When HfCp2Cl2 adsorbed on bare θ-TaN(0001), ending in Ta (non-dissociative adsorption, θ = 1.12 nm⁻²) is calculated with r2SCAN+rVV10 (remark: partly dissociated, with a bond stretched by over 18%; the surface is metastable, as it has a lower form; at best metastable, as a reacted form is lower in r2SCAN+rVV10), the largest change in Hf-C bond length on adsorption is 1.302 Å and the largest change in C-H bond length on adsorption is 0.092 Å.